{"formula": "CuRbF3", "sg": "P4/mbm", "case": "neutral Rb_i, calculated in a cell of 30 atoms", "xc": "BEEF-vdW", "DOS within ~0.4 eV of EF [states/eV per atom]": 0.315}
{"formula": "PdRu2Hf3", "case": "(101) thin film, ~12 Å thick ({310} of the parent cubic lattice), outermost Ru replaced by Fe", "xc": "HSE06", "magnetic moment per atom [μB/atom]": 0.1}
{"formula": "AlB2P3", "sg": "P63mc", "case": "Si_B (site 2 of 2), 1-in-16 replacement", "xc": "PET-MAD-S 1.6 (machine-learned potential)", "substitution energy [eV]": 0.3}
{"formula": "Ga2AlIn2P4As", "sg": "Cm", "xc": "r2SCAN", "electron effective mass m* [m_0]": 0.12}
{"formula": "HfInAgS4", "sg": "Imma", "case": "Ge_In, 1-in-4 replacement", "xc": "r2SCAN", "unit-cell parameter a [Å]": 7.486, "unit-cell edge length b [Å]": 7.584, "c-axis lattice parameter [Å]": 10.96, "⟨d⟩ from the doped site to its 6 NNs [Å]": 2.545, "ΔV/V (per-atom volumes) [%]": -1.227}
{"formula": "AgLiCs2Br4", "sg": "P4mm", "xc": "PBEsol", "Hill shear modulus [GPa]": 5.25, "VRH Young's modulus [GPa]": 14.29, "elastic constant C11 [GPa]": 24.28, "elastic constant C12 [GPa]": 22.27, "elastic constant C13 [GPa]": 6.98, "elastic constant C33 [GPa]": 33.20}
{"formula": "Au2InSn2Sb", "sg": "R3m", "case": "neutral Sb vacancy, 24-atom cell", "xc": "HSE06", "DOS within ~0.4 eV of EF [states/eV per atom]": 0.342}
{"formula": "Hf2S", "sg": "P63/mmc", "xc": "vdW-DF-C09", "DOS within ~0.4 eV of EF [states/eV per atom]": 0.471}
{"formula": "InGa5AlSb7", "sg": "P1", "case": "middle pair", "xc": "HSE06", "computed largest gap near EF [eV]": 0.799, "computed electronic gap between occupied and empty levels [eV]": 0.799, "pair interaction energy (negative = attractive) [eV]": -0.044}
{"formula": "AlCoLa2O6", "sg": "R-3", "case": "(11-20) facet, 8.0 Å thick film", "xc": "BLYP", "remark": "doubtful: it includes the strain energy of another functional's geometry", "surface energy per unit area [J/m²]": 1.1}
{"formula": "MoTaV2S8", "sg": "Pmm2", "case": "As_S (site 4 of 4), 1-in-16 replacement", "xc": "rVV10", "DOS within ~0.4 eV of EF [states/eV per atom]": 0.507, "total spin moment per cell [Bohr magnetons]": 0.001, "max. atomic spin moment ms [Bohr magnetons]": 0.001}
{"formula": "GaSc3Y2N6", "sg": "C2/m", "case": "Zr_Sc (site 1 of 2), doped with 8.33% zirconium", "xc": "WC", "computed largest gap near EF [eV]": 0.298, "computed electronic gap between occupied and empty levels [eV]": 0.000}
{"formula": "GaIn3Se4", "sg": "R3m", "case": "neutral V_Se (site 3 of 4), relative to the pure elements, supercell of 32 atoms", "xc": "HSE06+D3(BJ)", "remark": "doubtful: it includes the strain energy of another functional's geometry", "formation energy [eV]": 3.2}
{"formula": "Mg2Ba3", "sg": "P4/mmm", "case": "(101) facet, 4.2 Å thick film", "xc": "PBEsol", "DOS within ~0.2 eV of EF [states/eV per atom]": 1.961}
{"formula": "Mo3CrB4", "sg": "Cm", "xc": "OFR2", "DOS within ~0.4 eV of EF [states/eV per atom]": 0.515}
{"formula": "CoB", "sg": "I41/amd", "case": "(110) facet, 6.2 Å thick film", "xc": "HSE06", "computed band gap [eV]": 0.0, "experimental value": "bulk CoB (Pnma): band gap = 0 eV (a metal, no gap)"}
{"formula": "Sn3Si5Ge8", "sg": "Pm", "case": "B_Si (site 3 of 5), 1-in-10 replacement", "xc": "r²SCAN+rVV10", "substitution energy [eV]": 1.1}
{"formula": "Ga2Au8Sb", "sg": "C2/m", "case": "(110) facet, 11.2 Å thick film", "xc": "rev-vdW-DF2", "remark": "doubtful: it includes the strain energy of another functional's geometry", "surface energy per unit area [J/m²]": 0.7}
{"formula": "Zr2Ge", "sg": "P-62m", "case": "(10-10) facet, 12.8 Å thick film", "xc": "SOGGA", "remark": "doubtful: it includes the strain energy of another functional's geometry", "surface energy per unit area [J/m²]": 2.1}
{"formula": "Bi4CuCdS8", "sg": "C2/m", "xc": "r2SCAN", "average volume per atom [Å3/atom]": 24}
{"formula": "AlIn2ScN4", "sg": "P3m1", "case": "neutral V_Al, calculated in a cell of 32 atoms", "xc": "HSE06", "remark": "doubtful: the run may have ended in a false, metastable or unconverged electronic or spin state", "computed largest gap near EF [eV]": 1.239, "computed electronic gap between occupied and empty levels [eV]": 1.239, "total spin moment per cell [Bohr magnetons]": 1, "max. atomic spin moment ms [Bohr magnetons]": 0.533}
{"formula": "Zr2InGa2", "sg": "P4/mbm", "xc": "SOGGA11", "E_f [eV per atom]": -0.5}
{"formula": "Ga2SiSe", "sg": "I-42d", "case": "(110) surface, 6.0 Å film", "xc": "r²SCAN+rVV10", "surface energy per unit area [J/m²]": 0.9}
{"formula": "Co3RhRu2", "sg": "P3m1", "xc": "r2SCAN", "min. optical phonon freq. at Γ (imag. as negative) [cm^-1]": 71.66}